Calculated properties

compound & space group & system & theory & substitution energy [eV] \\
\hline
D019 WIr3 & P6_3/mmc, #194 & Ta_W, 1 in 6 & r²SCAN & -1.57 \\